Calculated properties

monoclinic LiScSi₂O₆ in C2/c, monoclinic by r2SCAN+SOC => valence-band spin splitting 0.00 meV, VB spin-splitting coefficient α 0.00 eV Å, spin-orbit-induced spin splitting in the conduction band 0.00 meV, spin-splitting strength α in the conduction band 0.00 eV Å
monoclinic Pb₃GeBr₆Cl₂ in C2/m, monoclinic by r2SCAN+SOC => valence-band spin splitting 0.00 meV, VB spin-splitting coefficient α 0.00 eV Å, spin-orbit-induced spin splitting in the conduction band 0.00 meV, spin-splitting strength α in the conduction band 0.00 eV Å
tetragonal Ag₄TiTe₄ (silver titanium telluride) in I4̄2m, tetragonal by r2SCAN+SOC => valence-band spin splitting 150 meV, VB spin-splitting coefficient α 1.2 eV Å, spin-orbit-induced spin splitting in the conduction band 23 meV
hexagonal AlPo in P6₃/mmc, hexagonal by r2SCAN+SOC => valence-band spin splitting 0.00 meV, VB spin-splitting coefficient α 0.00 eV Å, spin-orbit-induced spin splitting in the conduction band 0.00 meV, spin-splitting strength α in the conduction band 0.00 eV Å
Cs2CdP2O7 in Pnma by r2SCAN+SOC => valence-band spin splitting 0.00 meV, VB spin-splitting coefficient α 0.00 eV Å, spin-orbit-induced spin splitting in the conduction band 0.00 meV, spin-splitting strength α in the conduction band 0.00 eV Å
orthorhombic Sr₅SiSb₂ in Pnma, orthorhombic by r2SCAN+SOC => valence-band spin splitting 0.00 meV, VB spin-splitting coefficient α 0.00 eV Å, spin-orbit-induced spin splitting in the conduction band 0.00 meV, spin-splitting strength α in the conduction band 0.00 eV Å
cubic Cs₂NaRhI₆ (cesium sodium rhodium iodide) in Fm3̄m, cubic by r2SCAN+SOC => valence-band spin splitting 0.00 meV, VB spin-splitting coefficient α 0.00 eV Å, spin-orbit-induced spin splitting in the conduction band 0.00 meV, spin-splitting strength α in the conduction band 0.00 eV Å
rhombohedral FrRbAt₂ in R3̄m, rhombohedral by r2SCAN+SOC => valence-band spin splitting 0.00 meV, VB spin-splitting coefficient α 0.00 eV Å, spin-orbit-induced spin splitting in the conduction band 0.00 meV, spin-splitting strength α in the conduction band 0.00 eV Å
monoclinic Hg₂SnS₂Br₂ in P2₁/c, monoclinic by r2SCAN+SOC => valence-band spin splitting 0.00 meV, VB spin-splitting coefficient α 0.00 eV Å, spin-orbit-induced spin splitting in the conduction band 0.00 meV, spin-splitting strength α in the conduction band 0.00 eV Å
rhombohedral K₃(B₁₂H₁₂)I in R3̄m, rhombohedral by r2SCAN+SOC => valence-band spin splitting 0.00 meV, VB spin-splitting coefficient α 0.00 eV Å, spin-orbit-induced spin splitting in the conduction band 0.00 meV, spin-splitting strength α in the conduction band 0.00 eV Å
orthorhombic LiSH (lithium hydrosulfide) in Ama2, orthorhombic by r2SCAN+SOC => valence-band spin splitting 0.00 meV, spin-orbit-induced spin splitting in the conduction band 0.00 meV
triclinic C₁₁H₉Cl₂N₃O in P1̄, triclinic by r2SCAN+SOC => valence-band spin splitting 0.00 meV, VB spin-splitting coefficient α 0.00 eV Å, spin-orbit-induced spin splitting in the conduction band 0.00 meV, spin-splitting strength α in the conduction band 0.00 eV Å